Q: What does HSE06 on r2SCAN+rVV10 geometries give for wz-AlN with La on 8.33% of all cation sites, added plane by plane to adjacent (0001) layers (stress: 0, cell: Al44La4N48, polarization switching: homogeneous, path: via layered hexagonal) (remark: not checked against measurements)?
A: The switching barrier is 298.9 meV per formula unit.

Q: What does DFT-PBEsol give for wz-AlN with a cation-site Sc concentration of 8.33% (zero external stress, single Al44Sc4N48 SQS cell, concerted ferroelectric switching via layered hexagonal geometry) (remark: not checked against measurements)?
A: The switching barrier is 150.4 meV per formula unit and the energy of the reversed state relative to the start, with the dopants left in place is 0.0 meV per formula unit.

Q: What does DFT (LDA) give for wz-AlN with a cation-site Y concentration of 16.7% ((0001) film, ε_xx = ε_yy = +2%, single SQS cell (Al40Y8N48), lowest unconstrained switching pathway found, 48 f.u. switched) (remark: not checked against measurements)?
A: The switching barrier is 58.4 meV per formula unit.

Task: estimate the DFT-r2SCAN result for wurtzite Al0.75Sc0.25N with 2.08% Ca and 2.08% Zr on the cation sublattice (zero stress, single Al34Sc12ZrCaN48 SQS, lowest-energy unconstrained switching path found, 48 f.u. reversed) (remark: not checked against measurements).
Answer: switching barrier 71.6 meV per formula unit

Task: estimate the DFT (LDA) result for gadolinium- and titanium-doped Pca2_1 Hf0.5Zr0.5O2 with the two dopants on 12.5% and 6.25% of the cation sites respectively and 3.12% of the O sites vacant for charge compensation (zero stress, one Hf13Zr13Gd4Ti2O62 SQS supercell, coherent switching, oxygen moving across the cation planes, Pbcm pathway) (remark: not checked against measurements; the polar phase is strongly distorted).
Answer: switching barrier 147.7 meV per formula unit, energy of the reversed state relative to the start, with the dopants left in place 44.6 meV per formula unit and spontaneous polarization (half the charge switched along c) 70.6 μC/cm²

Task: estimate the DFT-r2SCAN result for polar orthorhombic (Pca21) Hf0.5Zr0.5O2 with Y on 6.25% of the cation sites, Sc on 6.25% of the cation sites and compensating vacancies on 3.12% of the O sites (stress-free, one quasi-random Hf14Zr14Y2Sc2O62 cell, uniform polarization reversal with oxygen crossing the cation planes, through Pbcm) (remark: not checked against measurements; the polar phase is strongly distorted).
Answer: switching barrier 177.5 meV per formula unit, energy of the reversed state relative to the start, with the dopants left in place 19.8 meV per formula unit and spontaneous polarization (half the charge switched along c) 76.2 μC/cm²

Task: estimate the DFT (LDA) result for polar orthorhombic Hf0.5Zr0.5O2 (space group Pca2_1) with 3.12% of the cations replaced by Y and 3.12% by Ta (no applied stress, one quasirandom Hf15Zr15YTaO64 supercell, single-domain homogeneous reversal by way of the T phase (P4_2/nmc)) (remark: not checked against measurements).
Answer: switching barrier 52.4 meV per formula unit, energy of the reversed state relative to the start, with the dopants left in place -1.1 meV per formula unit and spontaneous polarization (half the charge switched along c) 56.3 μC/cm²

Q: What does DFT (LDA) give for polar orthorhombic HfO2 (space group Pca2_1) with 3.12% of the cations replaced by Y and 3.12% by Nb (stress-free boundary conditions, one quasirandom Hf30YNbO64 simulation cell, whole-cell polarization switching that swaps polar and spacer layers) (remark: not checked against measurements; another path to the same state is lower)?
A: The switching barrier is 129.5 meV per formula unit.

Task: estimate the DFT-PBEsol result for polar orthorhombic Hf0.5Zr0.5O2 (space group Pca2_1) with 6.25% of the cations replaced by Lu and 6.25% by Ta (zero stress, single Hf14Zr14Lu2Ta2O64 SQS, lowest-energy unconstrained switching path found, 32 f.u. reversed) (remark: not checked against measurements; its saddle is one of uniform reversal).
Answer: switching barrier 51.1 meV per formula unit

Task: estimate the r2SCAN+rVV10 result for polar orthorhombic (Pca21) HfO2 with Mg on 3.12% of the cation sites and compensating vacancies on 1.56% of the O sites ((001) film at +3% biaxial strain, one quasi-random Hf31MgO63 cell, lowest unconstrained path found for polarization reversal in 32 formula units) (remark: not checked against measurements; the path passes a structure below both polar states; its saddle is one of uniform reversal).
Answer: switching barrier 9.8 meV per formula unit

Task: estimate the HSE06 on r2SCAN+rVV10 geometries result for Te-alloyed polar Pca2₁ ZrO2 with Te on 6.25% of cation sites (zero stress, single Zr30Te2O64 SQS, lowest-energy unconstrained switching path found, 32 f.u. reversed) (remark: not checked against measurements).
Answer: switching barrier 57.8 meV per formula unit

Q: What does DFT (LDA) give for Si-alloyed polar Pca2₁ Hf0.5Zr0.5O2 with Si on 6.25% of cation sites ((111) thin film, in-plane biaxial strain -1%, one Hf15Zr15Si2O64 quasirandom supercell, homogeneous ferroelectric switching along the Pbcm path in which O²⁻ penetrates the cation planes) (remark: not checked against measurements)?
A: The switching barrier is 157.7 meV per formula unit, the energy of the reversed state relative to the start, with the dopants left in place is -3.9 meV per formula unit and the spontaneous polarization (half the charge switched along c) is 78.2 μC/cm².

Task: estimate the DFT (LDA) result for orthorhombic Pca2₁ HfO2 ((011) film, biaxial strain ε = +1%, uniform switching, spacer layer becoming polar and polar layer becoming spacer) (remark: not checked against measurements).
Answer: switching barrier 85.9 meV per formula unit and spontaneous polarization (half the charge switched along c) 54.7 μC/cm²